When a neutral vacancy on the S sublattice in Pb2TeS in P4/mmm (periodic cell with 32 atoms) is calculated with DFT-PBE, the calculated HOMO-LUMO energy gap ΔEHL is 0.000 eV.
We ran DFT (LDA) on substitutional Sb on the Ge site in GeCS4 in I-4 (1/5 substitution) and found that its net magnetic moment of the simulation cell (spin only) is 1 μB and its highest spin magnetic moment among all atomic sites is 0.175 μB.
We ran r2SCAN+D3(BJ) on substitutional Br on the S site (site 4 of 4) in TaWS4 in P-3m1 (1/24 substitution) and found that its DOS near EF (about ±0.4 eV) is 0.297 states/eV per atom.
When the alpha-rhombohedral B(0001) surface (thickness t = 4.2 Å) is calculated with PET-OMAD-S (machine-learned potential), the E_surf is 3.44 J m-2.
We ran DFT-PBE on the MgGeN2(11-20) surface in P3m1 (thickness t = 4.9 Å) and found that its E_vac − E_CBM is 4.37 eV.
When a neutral Mg interstitial in MgCdZn2O4 in P3m1 (periodic cell with 32 atoms) is calculated with HSE06@PBE (remark: doubtful), the calculated maximum gap around the Fermi energy is 1.375 eV.
When SnSiC2 in P3m1 is calculated with DFT-PBEsol, the mean clamped-ion dielectric constant is 8.462.
We ran DFT-r2SCAN on the (111) surface of vacancy-ordered double perovskite Cs2SnCl6 in Fm-3m (18.6 Å film) and found that its E_vac − E_CBM is 3.84 eV.
When a neutral vacancy on the Se sublattice in Al2SeS in P-6m2 (32-atom simulation cell, with respect to the elemental phases) is calculated with PBE+D3(BJ), the formation energy is 3.06 eV.
When the ZrTi2N3(0 1 0) surface in Immm (thickness t = 8.8 Å) is calculated with rev-vdW-DF2, the WF is 2.95 eV.
We ran DFT-PBE on a thin film exposing the (100) face of WGeSi (about 8 Å thick, with palladium in place of the outermost germanium) and found that its WF is 4.60 eV.
We ran DFT-PBEsol on a thin film exposing the (001) face of W (about 14 Å thick, with gold in place of the outermost tungsten) and found that its WF is 5.11 eV.